Simulation summary

[r²SCAN] amorphous InGaZnO4, In atom (bonded to 6 O at 2.11 to 2.56 Å), pristine, quenched model 5 (remark: such values missed their lab check, which had only other elements; a learned potential made the glass): quadrupole coupling constant C_Q of ¹¹⁵In = 141 MHz, quadrupole asymmetry parameter η = 0.68